DFT results

With DFT (PBEsol), we obtain for KScS2 (C2) (on the lattice of KAlS2) a directional harmonic mean hole mass ⟨1/mh*⟩⁻¹ of 1.894 m_e.
With DFT (r2SCAN), we obtain for Ag5PO4F2 (Amm2) (remark: doubtful) a directional harmonic mean hole mass ⟨1/mh*⟩⁻¹ of 1.739 m_e.
With DFT (r2SCAN), we obtain for Ga5N2P2As (Imm2) (+2% uniaxial strain along [010]) a directional harmonic mean hole mass ⟨1/mh*⟩⁻¹ of 0.202 m_e, an E(ε) − E(0) of 3.411 meV per atom and a uniaxial stress (+ tensile, − compressive) of 3.283 GPa.
With hybrid DFT (HSE06), we obtain for NiMn2TiO6 (R3) a directional harmonic mean hole mass ⟨1/mh*⟩⁻¹ of 1.495 m_e and a maximum site-projected spin moment of 4.309 Bohr magnetons.
Calculations on ZnH12TeO9 (R3) with DFT-LDA (remark: doubtful) yield a directional harmonic mean hole mass ⟨1/mh*⟩⁻¹ of 2.794 m_e.
Calculations on Ba2CdS3 (P-3m1) with GLLB-SC (remark: doubtful) yield a directional harmonic mean hole mass ⟨1/mh*⟩⁻¹ of 0.940 m_e.
Calculations on RbMg4Sb3 (P4/mmm) (+1% strain applied along the [001] axis) with DFT (PBEsol) yield a directional harmonic mean hole mass ⟨1/mh*⟩⁻¹ of 0.534 m_e, an E(ε) − E(0) of 0.283 meV per atom and a uniaxial stress (+ tensile, − compressive) of 0.296 GPa.
Calculations on CSe2 (P42/mnm) (at 0.5 GPa) with rVV10 (remark: doubtful) yield a directional harmonic mean hole mass ⟨1/mh*⟩⁻¹ of 0.768 m_e.